DFT (LDA) run on Cd2ZnSeTe2 (space group Imm2), (010) surface, 8.8 Å film finished: ionization potential = 5.43 eV
DFT-PBE run on tetragonal FeMnCaP2 (space group I-4m2), (1 0 0) slab, 3.8 Å film (remark: doubtful: it includes the strain energy of another functional's geometry) finished: surface energy = 1.93 J/m²
SevenNet-0+D3(BJ) (machine-learned potential) run on monoclinic ordered GaAs0.6Sb0.4 (space group Cm), neutral V_As defect (site 2 of 3), 30-atom cell, from the pure elements finished: formation energy = 2.51 eV
PET-OMAD-S (machine-learned potential) run on Zn4GeSiO8 (space group I-4), neutral Cu interstitial, 28-atom cell, from the pure elements finished: formation energy = 3.19 eV
DFT-PBEsol run on Ti2GeSi3 (space group C2), As substituting for Si (next to 5 Si and 5 Ti), 16.7% As finished: density of states within about 0.4 eV of the Fermi level = 0.330 states/eV per atom
HSE06@PBE run on trigonal ordered Cd0.5Zn0.5Se0.5Te0.5 (space group P3m1), (11-20) slab, 8.7 Å film finished: electron affinity = 3.78 eV
DFT-PBE run on hexagonal Pt2Pd3La (space group P6/mmm) (remark: doubtful: it includes the strain energy of another functional's geometry) finished: energy of mixing from LaPd5 and LaPt5 in the P6/mmm structure = 16.53 meV/atom
HSE06@PBE run on orthorhombic Ga3P2As (space group Imm2) finished: calculated smallest direct gap = 2.211 eV
DFT-PBE run on monoclinic ordered Sc0.5Al0.5N (space group Cm), (0 1 0) slab, 15.2 Å film finished: ionization potential = 4.48 eV
DFT-PBE run on tetragonal caesium superoxide, (0 0 1) slab, 14.3 Å film finished: density of states within about 0.2 eV of the Fermi level = 2.304 states/eV per atom
DFT-PBEsol run on rhombohedral germanium triphosphide (GeP3) (space group R-3m), (10-11) slab, 10.3 Å film finished: mean distance to the nearest neighbour = 2.284 Å, distance between the film's outermost nuclei = 7.811 Å, shortest distance between two atoms = 2.215 Å
rev-vdW-DF2 run on Ge2SSe (space group Pm), sheet, 2 layers (remark: doubtful) finished: mean electron effective mass = 1.81 electron masses
DFT (LDA) run on 3R-moly disulfide (remark: doubtful: it includes the strain energy of another functional's geometry) finished: formation energy = -1.10 eV per atom [lab value: MoS2 (P63/mmc): formation enthalpy = -276 kJ/mol]
DFT-PBEsol run on monoclinic Zn5MgO6 (space group Cm), neutral V_Zn defect (site 5 of 5), 36-atom cell (remark: doubtful: the moment doesn't fit the electron count, so bands are partly filled on this k-mesh) finished: net spin moment of the cell = 1.845 μB, largest spin moment on one atom = 0.232 μB
DFT-PBEsol run on tetragonal lutetium nickel borocarbide (LuNi2B2C) (space group I4/mmm), Al_Ni defect, 25% Al finished: lattice constant a = 3.422 Å, lattice constant c = 10.96 Å, mean distance from the doped site to its 4 nearest neighbours = 2.210 Å, change in volume per atom = 4.125 %
DFT-PBEsol run on hexagonal InMo3Te3 (space group P6_3/m), Se_Te defect, 16.7% Se finished: calculated gap between filled and empty levels = 0.000 eV